Compound & Space group & Theory & Remark & Theoretical energy gap [eV] \\
\hline
Li9Sm3Tl4 & #5 & r2SCAN & 4f levels left out & 0.00 \\